Simulation summary

We ran rVV10 on SnPtS$_3$Se (Cm, #8) (ε = +3% along [001], all other strain components zero) and found that its strain energy E$_s$ is 8.228 meV per atom and its uniaxial stress (tension positive) is 3.792 GPa.
We ran PET-MAD-S 1.6 (machine-learned potential) on Zr$_2$Te$_3$SeCl$_4$ (Cm, #8) (applied [100]–[010] shear of +4.5%) and found that its strain energy E$_s$ is 4.881 meV per atom and its shear stress is 1.113 GPa.
We ran SevenNet-0 (machine-learned potential) on SrCaAu$_2$Ga$_2$ (P-3m1, #164) (under uniaxial strain of -0.75% in the [1-100] direction) and found that its strain energy E$_s$ is 0.225 meV per atom and its uniaxial stress (tension positive) is -0.397 GPa.
We ran hybrid DFT (HSE06) on Cu$_2$HgGeSe$_2$Te$_2$ (Fmm2, #42) ((010) biaxial strain, ε = -1.6%) and found that its strain energy E$_s$ is 4.223 meV per atom and its average in-plane stress (σ$_{xx}$ + σ$_{yy}$)/2 (tensile > 0) is -1.639 GPa.
We ran SG4 on rock-salt PbTe (Fm-3m) (+2.4% uniaxial strain along [111]) and found that its strain energy E$_s$ is 2.275 meV per atom and its uniaxial stress (tension positive) is 0.944 GPa.
When BaPt$_2$As (I-42d, #122) (under uniaxial strain of -1% in the [110] direction) is calculated with PET-OMat-S (machine-learned potential), the strain energy E$_s$ is 0.200 meV per atom and the uniaxial stress (tension positive) is -0.222 GPa.
We ran PET-MAD-S 1.6 (machine-learned potential) on KLa$_2$NbO$_6$ (C2/m, #12) ((001) biaxial strain, ε = -1%) and found that its strain energy E$_s$ is 1.939 meV per atom and its average in-plane stress (σ$_{xx}$ + σ$_{yy}$)/2 (tensile > 0) is -1.989 GPa.
When BC8 Si ((001) biaxial strain, ε = -2.4%) is calculated with DFT (r2SCAN), the strain energy E$_s$ is 15.07 meV per atom and the average in-plane stress (σ$_{xx}$ + σ$_{yy}$)/2 (tensile > 0) is -5.525 GPa.